Compound & System & Functional & Remark & In 1s binding energy shift in the initial-state approximation, relative to the In mean in the pristine film [eV] & Initial-state contribution to the In 1s binding energy shift, referenced to the same atom with no defect present [eV] \\
\hline
low-density a-InGaZnO$_4$ (ρ = 5.24 g/cm³) & In atom (with a share of the trapped electrons; neighbours O at 2.13, 2.17 and 2.20 Å; nearest metal Zn at 2.58 Å; 2.58 Å from the defect) at interstitial H (charge -1; as a hydroxyl; nearest metals Ga at 2.4 Å, Zn at 2.5 Å, Zn at 2.5 Å, In at 2.6 Å and In at 3.1 Å) & r2SCAN meta-GGA & not checked against measurements; a learned potential made the glass; metals trap two of the electrons, and in HSE06 such forms are almost never as stable as charge +1; includes a lasting rearrangement of the glass; without the cell's charged background, about 0.2 eV higher per unit of positive charge; with the core hole its sign may differ & 0.17 & 0.15 \\